Simulation summary

Compound  Space group  System  Theory  Remark  Result
SrTe3  P-421m  -  GGA-PBEsol  -  bulk modulus 36 GPa
Pu3Ga  Pm-3m  (111) surface, 7.7 Å film  r²SCAN  not the ground state; doubtful: it includes the strain energy of another functional's geometry  surface energy 1.2 J/m²
Ru3V  P63/mmc  (0001) facet, 8.4 Å film  r²SCAN  -  mean distance to the nearest neighbour 2.449 Å; distance between the film's outermost nuclei 6.274 Å; shortest distance between two atoms 2.437 Å
Ag2SnTe4Ti  Fmm2  -  M06-SX  -  computed band gap 0.9 eV
HfSe5TaTeZr  Cm  -  r2SCAN+rVV10  -  volume 25 Å³ per atom
BrCs2HfI5  I4mm  S_{Br}, 1 in 4  r²SCAN  -  substitution energy 2.4 eV
GaSiZr4  I422  -  HSE  -  density of states within about 0.4 eV of the Fermi level 0.635 states/eV per atom
GaGeMn  P4/nmm  Rh_{Ge}, 1 in 8  r²SCAN  -  substitution energy -0.6 eV
YScAlIn3Te6  C2  -  r²SCAN  -  density of states within about 0.4 eV of the Fermi level 0.195 states/eV per atom; energy of mixing from YSc2In3Te6 and YAl2In3Te6 in the C2/m structure 7.717 meV/atom
AsSc5Te5  C2/m  (100) facet, 12.0 Å film  DFT-LDA  -  density of states within about 0.2 eV of the Fermi level 0.641 states/eV per atom
Al2H2Sr  -  (11-20) surface slab, about 14 Å thick, with O for the outermost H  r²SCAN  -  density of states within about 0.2 eV of the Fermi level 0.084 states/eV per atom
NbPt5V4  P4/mmm  (110) facet, 7.6 Å film  HISS  doubtful: it includes the strain energy of another functional's geometry  surface energy 3.0 J/m²
ScNi2Ga  Fm-3m  (110) surface, 6.3 Å film  r²SCAN  -  density of states within about 0.2 eV of the Fermi level 0.658 states/eV per atom
Cl6KMnSb  P312  neutral Cu_{i}, 27-atom cell  PBEsol+DMFT  -  largest lasting moment of a d shell in the paramagnet 4.862 μB; largest instantaneous moment of a d shell 4.876 μB
HfPtSc  Pnma  Fe_{Pt}, 1 in 8  r²SCAN  -  density of states within about 0.4 eV of the Fermi level 0.705 states/eV per atom
Na2SnI3Cl  Amm2  -  r²SCAN  -  volume 36 Å³ per atom